Compound & System & Method & Remark & ΔE_rxn (species adsorbed separately) [eV] \\
\hline
dissociation of BOC(CH3)(CHC(CH3)(O))* into acac* and B* on Mo(110) & acac: acetylacetonate & rev-vdW-DF2 & not checked against measurements & -0.26 \\
the reaction BHOC(CH3)(CHC(CH3)(O))* → acac* + BH* on Ru(10-15) & acac: acetylacetonate & RPBE//rev-vdW-DF2 & not checked against measurements & -0.38 \\